First-principles data

Q: What does PET-OMat-S (machine-learned potential) give for Y2PdGa2 (space group C2/m)?
A: The lowest zone-center optical phonon frequency (negative if imaginary) is 64.59 cm-1.

Task: estimate the PET-OMAD-S (machine-learned potential) result for Mg2ZnSi (space group Amm2).
Answer: lowest zone-center optical phonon frequency (negative if imaginary) 150.5 cm-1

Task: estimate the MACE-MPA-0 (machine-learned potential) result for KFeAs (space group P4/nmm).
Answer: lowest zone-center optical phonon frequency (negative if imaginary) 77.39 cm-1

Task: estimate the GGA-PBEsol result for RbScHgBr6 (space group P312).
Answer: lowest zone-center optical phonon frequency (negative if imaginary) 23.25 cm-1

Task: estimate the PET-OMat-S (machine-learned potential) result for Pb3CdSnTe5 (space group Cm).
Answer: lowest zone-center optical phonon frequency (negative if imaginary) 14.30 cm-1

Task: estimate the GGA-PBEsol result for AuCu3 (space group Pmmm).
Answer: lowest zone-center optical phonon frequency (negative if imaginary) 98.76 cm-1

Q: What does MACE-MPA-0 (machine-learned potential) give for BaZn2Al (space group R3m)?
A: The lowest zone-center optical phonon frequency (negative if imaginary) is 47.18 cm-1.

Q: What does GGA-PBEsol give for Ag3CuIn (space group Pnma)?
A: The lowest zone-center optical phonon frequency (negative if imaginary) is 21.87 cm-1.

Q: What does r²SCAN give for Sb2Te3 (space group Fdd2) (remark: doubtful: it relaxed to a cell whose proportions differ from the given one's by over 8%)?
A: The lowest zone-center optical phonon frequency (negative if imaginary) is -44.26 cm-1.

Task: estimate the GGA-PBEsol result for AuAg4Sn (space group Amm2).
Answer: lowest zone-center optical phonon frequency (negative if imaginary) 57.60 cm-1

Task: estimate the GGA-PBEsol result for TaFeGe (space group P-62m).
Answer: lowest zone-center optical phonon frequency (negative if imaginary) -71.04 cm-1

Q: What does GGA-PBEsol give for MgMo2Si2 (space group P4/mbm)?
A: The lowest zone-center optical phonon frequency (negative if imaginary) is 150.0 cm-1.